First-principles data

HSE12 run on YAsS4 [P-1], two-dimensional crystal, 2 layers finished: calculated minimum direct energy gap = 3.049 eV
r2SCAN run on GaMoO4F(100) [P4/nmm], 13.6 Å film finished: calculated minimum direct energy gap = 3.523 eV
HSEsol+SOC run on Rb2TeCl2Br4(101) [I4/m], 18.3 Å film finished: calculated minimum direct energy gap = 2.767 eV
HSE06 run on BaMgS2 [Pnma] finished: calculated minimum direct energy gap = 3.381 eV, direction-averaged hole mass m_h (harmonic mean) = 0.738 m_e
HSE06 run on K2CuNbSe4(010) [Fddd], 16.7 Å film finished: calculated minimum direct energy gap = 2.170 eV
HSE03 run on Mg2CdZn2Te5 [I-4m2] finished: calculated minimum direct energy gap = 2.073 eV, direction-averaged hole mass m_h (harmonic mean) = 0.349 m_e
HSE03 run on lutetium sesquioxide(0001) [R-3c], 9.8 Å film finished: calculated minimum direct energy gap = 3.159 eV; vs observed: bulk Lu2O3 (cubic, Ia-3): band gap = 5.8 eV
r2SCAN run on InAl3As2Sb2(11-20) [R3m], 6.4 Å film finished: calculated minimum direct energy gap = 0.554 eV
LDA run on Pb4SnSe2Te3(010) [Imm2], 12.6 Å film (remark: doubtful: the k-points may have missed a band edge, or a crossing of bands) finished: calculated minimum direct energy gap = 0.913 eV
PBEsol run on zirconium disulphide [Fd-3m] finished: calculated minimum direct energy gap = 0.280 eV
HISS+SOC run on Sr2OTe [Cmcm] finished: calculated minimum direct energy gap = 2.544 eV
HSE06 run on hafnium(IV) oxide(001) [C2/m], 8.1 Å film finished: calculated minimum direct energy gap = 5.972 eV; vs observed: bulk HfO2 (phase not stated): smallest direct gap = 5.9 eV